DFT results

Within r2SCAN+U, BaMgVF7 (#14) is found to have a bulk modulus K of 62 GPa. Within r²SCAN, NiCuZnGa (#216) is found to have a bulk modulus K of 155 GPa.